With DFT (r2SCAN), we obtain for the 119Sn Mössbauer effect in Rh1 Sn1 U1 (P$\bar{6}$2m) an isomer shift at Sn nuclei (CaSnO$_3$ or SnO$_2$ standard) of 1.71 mm/s and a tin quadrupole splitting Δ of -0.77 mm/s. Calculations on the 119Sn Mössbauer effect in Cu1 Sc6 Sn2 (P$\bar{6}$2m) with DFT (r2SCAN) yield an isomer shift at Sn nuclei (CaSnO$_3$ or SnO$_2$ standard) of 1.79 mm/s, a tin quadrupole splitting Δ of -0.96 mm/s, a Sn-site V$_{zz}$ of 11.6 ×10²¹ V/m² and a Sn quadrupolar asymmetry parameter η$_Q$ of 0.00.